| formula | space group | case | functional | remark | result |
|---|---|---|---|---|---|
| Hf₂NbTiO₈ | P-42m | - | DFT-PBE | doubtful | electron spin polarization in an energy window around EF 50.42 % |
| Sr₂FeOsO₆ | Fm-3m | - | DFT-PBE | - | electron spin polarization in an energy window around EF 41.56 %; largest on-site spin moment 3.648 Bohr magnetons |
| MgFeO₃ | R-3 | biaxially strained by -2% in the (0001) plane | DFT-PBE | - | electron spin polarization in an energy window around EF -100 %; largest on-site spin moment 1.597 Bohr magnetons; E(ε) − E(0) 8.440 meV atom⁻¹; average in-plane stress (tensile positive) -7.176 GPa |
| RuNbO₄ | I-4m2 | - | DFT-r2SCAN | doubtful | electron spin polarization in an energy window around EF -71.61 %; largest on-site spin moment 0.802 Bohr magnetons |